DFT results

YAlCO (R-3m), N_C center, 1-in-8 replacement | MS0 (remark: doubtful: it includes the strain energy of another functional's geometry) | ΔE_sub: -1.74 eV
GaTaO4 (Pna21), (010) surface, 9.3 Å film | TM (remark: doubtful: it includes the strain energy of another functional's geometry) | surface energy: 1.85 J/m^2